Calculated properties

Within r²SCAN+U, Bi1 Fe1 O6 Pb1 Ti1 (No. 44) is found to have a volumetric mass density of 7.65 g/cm³ and a decomposition energy (negative if stable) of 19 meV/atom.